Calculated properties

gas-phase dissociative electron attachment e⁻ + TeMe(SMe) → TeMe⁻ + SMe
functional: ωB97M-V//ωB97X-D3(BJ)
remark: not checked against measurements
thermochemical threshold energy at 0 K: 0.47 eV

gas-phase dissociative electron attachment e⁻ + ZrF4(NCMe) → ZrF3(NCMe)⁻ (rearranged) + F, NCMe: acetonitrile
functional: r2SCAN-D4//ωB97X-D3(BJ)
remark: not checked against measurements
thermochemical threshold energy at 0 K: 4.18 eV

Mo(O)H⁺ + Cl + 2e⁻ channel in electron ionization of gaseous Mo(O)HCl
functional: ωB97M-V//ωB97X-D3(BJ)
remark: not checked against measurements
thermochemical threshold energy at 0 K: 12.54 eV

gas-phase dissociative electron attachment e⁻ + ZnEt2(SMe2) → ZnEt(SMe2) + C2H5⁻
functional: ωB97M-V//ωB97X-D3(BJ)
remark: not checked against measurements
thermochemical threshold energy at 0 K: 3.14 eV